{"compound": "KC2O2N5", "space_group": "P2_1/c", "system": "(10-3) surface", "method": "r2SCAN", "IP [eV]": 6.34}
{"compound": "LiVO3", "space_group": "R-3", "system": "(0001) surface", "method": "r2SCAN", "IP [eV]": 6.57}
{"compound": "Ag3PbF6", "space_group": "Cmmm", "system": "(021) surface", "method": "r2SCAN", "IP [eV]": 5.65}
{"compound": "zinc-blende CdSe", "space_group": "F-43m", "system": "(110) surface", "measured": "CdSe (wurtzite, P63mc): ionisation energy 6.62 eV ((110) face, photothreshold)", "method": "r2SCAN", "IP [eV]": 5.96}
{"compound": "Ca2MgIrO6", "space_group": "P21/c", "system": "(010) surface", "method": "r2SCAN", "IP [eV]": 5.58}
{"compound": "SrO3", "space_group": "Aea2", "system": "(100) surface", "method": "r2SCAN", "IP [eV]": 4.31}
{"compound": "AgHg2GaTe4", "space_group": "I-42m", "system": "(001) surface", "method": "r2SCAN+rVV10", "IP [eV]": 5.25}
{"compound": "BaNiF4", "space_group": "Cmc2_1", "system": "(010) surface", "method": "r2SCAN+U", "IP [eV]": 7.51}
{"compound": "InAl2N3", "space_group": "Cmc2_1", "system": "(010) surface", "method": "r2SCAN+rVV10", "IP [eV]": 5.59}
{"compound": "CsBaNbS4", "space_group": "P2_1/m", "system": "(001) surface", "method": "r2SCAN", "IP [eV]": 4.64}
{"compound": "AgZnGaTe3", "space_group": "Cm", "system": "(010) surface", "method": "r2SCAN", "IP [eV]": 5.33}
{"compound": "GaAlCl4", "space_group": "P21/c", "system": "(001) surface", "method": "r2SCAN", "IP [eV]": 7.50}
{"compound": "GaTiTaO6", "space_group": "P42nm", "system": "(110) surface", "method": "r2SCAN", "IP [eV]": 7.94}
{"compound": "Al4SnO8", "space_group": "C2/m", "system": "(20-1) surface", "method": "r2SCAN", "IP [eV]": 8.25}
{"compound": "beta-CrAsO4", "system": "(110) surface", "method": "r2SCAN+U", "IP [eV]": 7.33}
{"compound": "NaZn2GaTe4", "space_group": "I-42m", "system": "(102) surface", "method": "r2SCAN+rVV10", "IP [eV]": 5.41}